{"formula": "o-hafnium oxide", "sg": "Pca21", "case": "Ta_Hf center, net spin 1 μB at charge -4 and 0 μB at charge -5", "xc": "DFT (r2SCAN)", "remark": "an unsure charge correction; the host itself traps this carrier about as well; this method missed its lab check", "transition level above valence band (-4/-5) [eV]": 4.90, "transition level below conduction band (-4/-5) [eV]": 0.04}
{"formula": "the reaction Co(CH3)Cl* + H* → CoCl* + CH4* on Co(0001)", "xc": "optB88-vdW//rev-vdW-DF2", "remark": "the same calculation in rev-vdW-DF2 missed its lab check; the saddle is only one stage's, and another may be higher; DFT didn't follow the whole path", "activation barrier from the separately adsorbed reactants [eV]": 0.79}
{"formula": "Si(100)(2×1)-Cl, one Cl atop each dimer atom", "case": "etch step (*Ge)(*Si)SiCl2 + Cl2(g) → (*Si)SiCl3 + *GeCl (Cl2 breaking the Si-Ge back bond; once the site has reacted with 1 Cl2; Ge in place of one of the site's Si neighbours), 1.18 nm² cell", "xc": "ωB97M-V//r2SCAN+rVV10 with a CCSD(T) cluster correction", "remark": "r2SCAN+rVV10 missed its lab check on barriers; a lower path may exist; includes the strain of a crowded layer", "activation barrier (from the adsorbed state) [eV]": 0.64, "transition-state energy (relative to the separated reactants) [eV]": 0.40, "reverse barrier [eV]": 2.88, "overall barrier (largest rise from any state to a later one) [eV]": 0.64}
{"formula": "fifth intermediate in the aqueous cleavage of the Si-N bond of Si(NH2)3-N(SiH3)2 (a cluster model of silicon nitride) by acid hydrolysis with H3O⁺", "case": "3 further explicit waters, etchant at 1 mol/L, associative path; at this point: adduct", "xc": "B3LYP-D4/C-PCM", "Si-N distance (bond to the leaving group) [Å]": 2.037}
{"formula": "reaction Hacac* → acac* + H* on Al/Rh-terminated RhAl(110)", "case": "Hacac: acetylacetone (enol), acac: acetylacetonate", "xc": "harmonic transition-state theory on RPBE//rev-vdW-DF2", "remark": "the reactant is unbound in this method, so this means little", "log10 of the forward rate constant in s⁻¹ (200 °C)": 10.4, "log10 of the forward rate constant in s⁻¹ (300 °C)": 10.9, "log10 of the forward rate constant in s⁻¹ (400 °C)": 11.4}
{"formula": "gaseous NbF2⁻", "case": "triplet, anion of: niobium difluoride", "xc": "ωB97X-D3(BJ)", "Hirshfeld charge on the Nb atom [e]": -0.26, "Hirshfeld charge on each F atom [e]": -0.37, "Hirshfeld spin population on the Nb atom": 2.00, "Hirshfeld spin population on each F atom": 0.00}
{"formula": "amorphous mixed oxide of indium, gallium and zinc in the atomic proportions 1:2:1", "case": "O atom (bonded to 3 Ga; 2.88 Å from the defect) at an O vacancy (charge 0; the missing O was bonded to 2 Ga and 1 Zn; nearest metals Zn at 1.6 Å, Ga at 1.6 Å, Ga at 1.6 Å, Ga at 3.1 Å and Ga at 3.3 Å)", "xc": "LAK on r2SCAN geometries", "remark": "such values missed their lab check; a learned potential made the glass", "quadrupole coupling C_Q of ¹⁷O [MHz]": 5.49}
{"formula": "an adlayer of atomic N on Ni(111)", "case": "0.85 nm² cell", "xc": "rev-vdW-DF2", "work function (18.9 per nm²) [eV]": 7.74, "mean Bader charge per adsorbate (18.9 per nm²) [e]": -0.50}
{"formula": "scandium monosilicide", "sg": "Cmcm", "case": "(130) surface, outer planes as cut: Si/Si/Sc/Sc at depths of 0.0/1.3/1.7/2.1 Å, axes: 4.0 × 9.9 × 3.7 Å", "xc": "r2SCAN+rVV10//rev-vdW-DF2", "remark": "not checked against measurements", "surface energy (at mid-range chemical potentials) [J/m2]": 2.70}
{"formula": "a-In-Ga-O (cation ratio In:Ga = 1:1)", "case": "O atom (bonded to 3 Ga; 3.03 Å from the defect) at an O vacancy holding one H (charge -1; as H on metal; the missing O was bonded to 3 In and 1 Ga; nearest metals Ga at 1.7 Å, In at 1.8 Å, In at 2.5 Å, Ga at 3.6 Å and Ga at 3.7 Å)", "xc": "DFT (r2SCAN)", "remark": "not checked against measurements; a learned potential made the glass; metals trap two of the electrons, and in HSE06 such forms are almost never as stable as charge +1; without the cell's charged background, about 0.2 eV higher per unit of positive charge; with the core hole its sign may differ", "initial-state O 1s binding-energy shift (relative to its element's mean in the defect-free film) [eV]": 0.43, "initial-state O 1s binding-energy shift (relative to the same atom without the defect) [eV]": -0.42}
{"formula": "interstitial H in amorphous Ga-Zn oxide (Ga:Zn = 1:2)", "case": "mean over sites", "xc": "HISS", "remark": "a learned potential made the glass; not checked against measurements; some of its traps are shallow in r2SCAN, and may ionise in a larger cell", "energy as a hydroxyl beside two trapped electrons less that as a hydride (charge -1) [eV]": 0.06}
{"formula": "gaseous Co(allyl)(CO)", "case": "name: (allyl)(carbonyl)cobalt", "xc": "r2SCAN-D4//ωB97X-D3(BJ)", "remark": "not checked against measurements; not a one-electron transition, so may not be a spectrum's first strong band", "anion vertical detachment energy [eV]": 1.62}
{"formula": "rhodium", "sg": "Fm-3m", "case": "W_Rh center", "xc": "optB86b-vdW on r2SCAN geometries", "remark": "not checked against measurements", "solution energy (against bulk W) [eV]": -1.11}
{"formula": "N2H4* decomposition to 2 NH2* on the (0001) surface of ruthenium already carrying 1.3 cyclopentadienyl (Cp) groups per square nanometer", "case": "1.59 nm² cell", "xc": "harmonic transition-state theory on optB88-vdW//rev-vdW-DF2", "remark": "the same calculation in rev-vdW-DF2 missed its lab check on clean surfaces' barriers", "log10 of the forward rate constant in s⁻¹ (200 °C)": 10.7, "log10 of the forward rate constant in s⁻¹ (300 °C)": 11.1, "log10 of the forward rate constant in s⁻¹ (400 °C)": 11.4, "log10 of the backward rate constant in s⁻¹ (300 °C, per site at unit coverages)": -5.9}
{"formula": "rutile tin dioxide", "sg": "P42/mnm", "case": "Mo_Sn center, charge +2", "xc": "hybrid DFT (HSE06)", "on-site force constant of Mo (softest direction) [eV/Å²]": 23.6, "on-site force constant of Mo (intermediate direction) [eV/Å²]": 27.0, "on-site force constant of Mo (stiffest direction) [eV/Å²]": 38.7}
{"formula": "AsS⁻ + S dissociation channel of isolated AsS2⁻", "xc": "ωB97M-V//ωB97X-D3(BJ)", "remark": "not checked against measurements", "dissociation energy at 0 K [eV]": 4.26}
{"formula": "amorphous mixed oxide of indium, gallium and zinc in the atomic proportions 2:1:1", "case": "O atom (bonded to 3 In and 1 Zn; 2.81 Å from the defect) at interstitial H (charge +1; as a hydroxyl; nearest metals Zn at 2.5 Å, In at 2.7 Å, In at 2.8 Å, In at 3.2 Å and In at 3.2 Å)", "xc": "LAK on r2SCAN geometries", "remark": "such values missed their lab check; a learned potential made the glass", "quadrupole coupling C_Q of ¹⁷O [MHz]": -3.89}
{"formula": "the gas-phase dissociative electron attachment e⁻ + SnH3(SiMe3) → SnH3 + SiMe3⁻", "xc": "CCSD(T)//ωB97X-D3(BJ)", "remark": "not checked against measurements", "thermochemical threshold energy at 0 K [eV]": 2.06}
{"formula": "SrTiO3 with the perovskite structure", "case": "(111) film at 0% biaxial strain, space group Cc, pseudocubic axes a ≤ b ≤ c", "xc": "DFT (PBEsol)", "remark": "not checked against measurements; functionals disagree on whether it's polar; the cell is polar, so this may be a frozen ferroelectric's response; its symmetry isn't settled; omits the quantum motion that keeps real SrTiO3 non-polar", "ionic polarization from formal charges [μC/cm²]": 13.4}
{"formula": "V_O + 2 H near the a-Al2O3/a-InGaZn4O7 interface", "case": "0.1 Å into the amorphous Al2O3 from interface 1", "xc": "HISS", "remark": "one site in one model; a nearby site is lower; a lower state of another sort isn't counted; a lower structure may be missing; not checked against measurements", "binding energy (positive if bound) relative to 2 free H atoms (charge +2 before and after) [eV]": 5.62}
{"formula": "gaseous W(O)H2⁻", "case": "doublet, anion of: dihydridooxotungsten", "xc": "ωB97M-V//ωB97X-D3(BJ)", "remark": "a ground state's spin is unsure", "electronic energy of the quartet relative to the doublet [eV]": 0.10}
{"formula": "protolytic ligand substitution of TiF4(g) with CH3CH(CH3)OH(g) that produces Ti(CH3CH(CH3)O)F3(g) and releases HF(g)", "xc": "ωB97M-V//ωB97X-D3(BJ)", "remark": "this method missed its lab check on activation energies; the saddle lies below the separated products", "activation enthalpy at 298 K (from separated reactants, singlet path) [kJ/mol]": 13.0}
{"formula": "bare (10-10) facet of GaN", "case": "0.99 nm² cell", "xc": "HSE06//r2SCAN+rVV10", "highest occupied level of the slab's upper half (relative to vacuum) [eV]": -6.27, "lowest unoccupied level of the slab's upper half (relative to vacuum) [eV]": -3.46}
{"formula": "one Ni atom on unsupported monolayer h-BN with a four-atom pore (one N and its three neighbours missing)", "xc": "rev-vdW-DF2 on r2SCAN+rVV10 geometries", "remark": "not checked against measurements; leaving the opening costs more", "barrier to pass through the sheet from where it lands [eV]": 0.04}